r²SCAN run on S at a Σ = 13 (431)[-111] symmetric tilt GB in body-centred cubic Mo, replacing Mo at the most compressed boundary site, coverage of one solute atom per 1.01 nm² (remark: this method missed its lab check) finished: segregation energy from a substitutional site in bulk Mo (negative if bound) = -1.94 eV